At the PET-MAD-S 1.6 (machine-learned potential) level, Cd2ZnS2Se (P3m1) (at 1.5 GPa) shows a lowest q = 0 optical phonon frequency ν_opt (minus sign if imaginary) of 31.42 cm-1. At the PET-OMat-S (machine-learned potential) level, an isolated sheet of SnMgSSe (+1.5% biaxial strain in its plane) shows a lowest q = 0 optical phonon frequency ν_opt (minus sign if imaginary) of 29.73 cm-1. According to SevenNet-0 (machine-learned potential), ordered In0.5Ga0.5AlO3 (Cm, No. 8) (remark: doubtful: it relaxed to a cell whose proportions differ from the given one's by over 8%) has a lowest q = 0 optical phonon frequency ν_opt (minus sign if imaginary) of 70.97 cm-1. At the MACE-MPA-0 (machine-learned potential) level, Ca3Al3Sn2NbO14 (P321, No. 150) shows a lowest q = 0 optical phonon frequency ν_opt (minus sign if imaginary) of -57.30 cm-1. At the LDA level, IrNi4 (I4/mmm, No. 139) shows a lowest q = 0 optical phonon frequency ν_opt (minus sign if imaginary) of 112.2 cm-1. According to PBEsol, LuPd5Al4 (P4/mmm, No. 123) has a lowest q = 0 optical phonon frequency ν_opt (minus sign if imaginary) of 55.66 cm-1. At the SG4 level, AlP (P63/mmc) shows a lowest q = 0 optical phonon frequency ν_opt (minus sign if imaginary) of -228.7 cm-1. At the MACE-MPA-0 (machine-learned potential) level, CoPdSi2 (Pmc21) shows a lowest q = 0 optical phonon frequency ν_opt (minus sign if imaginary) of 95.95 cm-1. According to PET-OMat-S (machine-learned potential), MnCu5 (Amm2, No. 38) (remark: not the ground state) has a lowest q = 0 optical phonon frequency ν_opt (minus sign if imaginary) of 94.37 cm-1. At the PET-MAD-S 1.6 (machine-learned potential) level, In5P2Sb3 (Immm) shows a lowest q = 0 optical phonon frequency ν_opt (minus sign if imaginary) of -60.91 cm-1. At the PET-OMat-S (machine-learned potential) level, Mn5Fe2Pt7 (P4/mmm) (remark: not the ground state) shows a lowest q = 0 optical phonon frequency ν_opt (minus sign if imaginary) of 39.04 cm-1. According to PBEsol, Zr6CuAuAl4 (I4/mmm, No. 139) has a lowest q = 0 optical phonon frequency ν_opt (minus sign if imaginary) of 79.73 cm-1. At the AM05 level, BaSrAgSb (F-43m, No. 216) shows a lowest q = 0 optical phonon frequency ν_opt (minus sign if imaginary) of 65.92 cm-1. According to PET-OMAD-S (machine-learned potential), Pd5CdSb (P4/mmm, No. 123) has a lowest q = 0 optical phonon frequency ν_opt (minus sign if imaginary) of 93.39 cm-1. At the BEEF-vdW level, WAlSe4 (Cmmm, No. 65) shows a lowest q = 0 optical phonon frequency ν_opt (minus sign if imaginary) of -99.46 cm-1. At the PET-OMat-S (machine-learned potential) level, In2Al4N3As3 (P3m1) shows a lowest q = 0 optical phonon frequency ν_opt (minus sign if imaginary) of 33.98 cm-1. According to SevenNet-l3i5 (machine-learned potential), KBiF6 (R-3) has a lowest q = 0 optical phonon frequency ν_opt (minus sign if imaginary) of 63.89 cm-1. At the PET-OMat-S (machine-learned potential) level, Ir4Au5 (I4/mmm) shows a lowest q = 0 optical phonon frequency ν_opt (minus sign if imaginary) of -58.05 cm-1. At the PET-MAD-S 1.6 (machine-learned potential) level, Ag2ScAlS2Te2 (C2, No. 5) shows a lowest q = 0 optical phonon frequency ν_opt (minus sign if imaginary) of 23.24 cm-1. According to PET-OMat-S (machine-learned potential), Ta2Nb3Ti2 (R-3m, No. 166) has a lowest q = 0 optical phonon frequency ν_opt (minus sign if imaginary) of 56.33 cm-1. According to PBEsol, Zr4MnPd3 (P4/mmm) has a lowest q = 0 optical phonon frequency ν_opt (minus sign if imaginary) of 45.73 cm-1. At the rVV10 level, C8H4Cl2N2 (C2/c) (at 2 GPa) shows a lowest q = 0 optical phonon frequency ν_opt (minus sign if imaginary) of 49.89 cm-1. At the PBEsol level, ordered Ga0.2Al0.8P (I-4m2, No. 119) shows a lowest q = 0 optical phonon frequency ν_opt (minus sign if imaginary) of 85.35 cm-1, an average high-frequency dielectric constant of 8.749 and a n_∞ (orientational average) of 2.958. At the SevenNet-l3i5 (machine-learned potential) level, Na2HgSnSe4 (I-42m, No. 121) shows a lowest q = 0 optical phonon frequency ν_opt (minus sign if imaginary) of -28.51 cm-1.